Calculated properties

Cd3Mg3S5Se [Pmm2] by RPBE => CBM effective mass 0.25 mₑ